Simulation summary

At the r²SCAN level, LiHg2AlSe4 [I-4] (+2% biaxial strain in the (110) plane) (remark: without LO-TO splitting) shows a highest Γ-point phonon frequency of 354 cm^-1. At the HSE level, Sc4CS3 [I4/mmm] (remark: without LO-TO splitting) shows a highest Γ-point phonon frequency of 541 cm^-1.